DFT results

1. monoclinic HfO2 in P21/c, No. 14, Cu interstitial paired with In on the Hf site (Cu_i–In_Hf), charge 0, atom: Cu with 5 O at 1.98 to 2.32 Å, 1 In at 2.46 Å and 2 Hf at 2.66 to 2.80 Å, part of the defect: HSE06 ΔSCF on r2SCAN geometries (remark: such values missed their lab check, which had only other elements) Cu 2p XPS chemical shift vs. Cu on the Hf site (q = -3) 2.66 eV